DFT results

We ran PBEsol on a (110)-oriented surface of tetragonal CoPtCuAl₅ (P4mm, tetragonal) (6.0 Å slab) and found that its electron work function is 4.69 eV.
We ran PBEsol on the (10-11) surface of YAlSi2 (P-3m1) (6.7 Å film) and found that its electron work function is 4.27 eV.